Simulation summary

Calculations on the point defect Bi_Sb in kyawthuite (bismuth antimonate) [C2/c] with r2SCAN with HSE06 band edges (remark: further charges may be stable) yield a luminescence band width at 300 K for capture of a hole by the defect with charge -2 of 0.58 eV.